Computed values

* (112̄0)-oriented hexagonal NiCo surface (P6̄m2), 4.9 Å thin film: PBEsol density of electronic states g(E) within roughly 0.2 eV on either side of the Fermi level 1.430 states/eV per atom, spin polarization P close to the Fermi level -76.06 %, largest single-site spin moment (m_max) 1.978 μB
* (101̄0)-oriented C14 Laves phase Re₂Y surface, 4.7 Å thin film: r²SCAN density of electronic states g(E) within roughly 0.2 eV on either side of the Fermi level 0.839 states/eV per atom
* (110)-oriented B1 PbS surface, 10.6 Å thin film: PBE surface energy 0.47 J m-2
* tetragonal NbSiAs (P4/nmm), Ge_Si, substitution level 1/8: SevenNet-0 (machine-learned potential) substitutional energy 0.42 eV
* Sc2InN3 (C2/m), (100) surface, 14.4 Å film: PBE calculated band gap 0.33 eV
* (112̄0)-oriented trigonal Hg₂CdSeTe₂ surface (P3m1), 6.9 Å thin film: PBE surface energy 0.15 J m-2
* monoclinic SnGeF₄ (P2₁): LDA (remark: doubtful: it relaxed to a cell whose proportions differ from the given one's by over 8%) atomic volume 14.1 Å^3/atom
* trigonal ZnMgSe₂ (P3m1), neutral V_Se (next to 3 Mg and 1 Zn), pure-element reservoirs, 36-atom supercell: PBEsol (remark: doubtful: it includes the strain energy of another functional's geometry) formation energy E_f 3.77 eV
* (110)-oriented zinc-blende GaSb surface, 8.8 Å thin film: LDA calculated band gap 0.52 eV; vs experiment: bulk GaSb (cubic, F-43m): band gap 0.72 eV (300 K)
* rhombohedral ZnBe₃S₂Se₂ (R3m): PET-OMat-S (machine-learned potential) shear modulus (VRH average) 48.63 GPa, aggregate Young's modulus Y (VRH) 119.8 GPa, elastic constant C11 138.9 GPa, elastic constant C12 41.30 GPa, elastic constant C13 34.48 GPa, elastic constant C33 172.6 GPa
* WSe₂, tungsten-site vanadium in a sheet, substitution level 1/12: PBEsol calculated widest DOS gap near the Fermi level EF 1.582 eV, calculated highest occupied to lowest unoccupied eigenvalue gap 0.000 eV
* monoclinic Ge₂SiN₄ (Cc), neutral V_Ge (site 1 of 2), supercell of 28 atoms: LDA cell spin magnetic moment 4 μB, largest single-site spin moment (m_max) 0.769 μB
* MnFeNi (P3m1), (11-20) surface, 6.1 Å film: PBE (remark: doubtful) density of electronic states g(E) within roughly 0.2 eV on either side of the Fermi level 1.589 states/eV per atom
* orthorhombic Ta₂NbSi₆ (C222): SevenNet-l3i5 (machine-learned potential) atomic volume 14.7 Å^3/atom
* GeHfO₃, 2D form: r²SCAN calculated band gap 3.25 eV
* Al₂SeS, neutral Al_Se in a sheet, supercell of 36 atoms: PBE+D3(BJ) calculated widest DOS gap near the Fermi level EF 0.974 eV, calculated highest occupied to lowest unoccupied eigenvalue gap 0.000 eV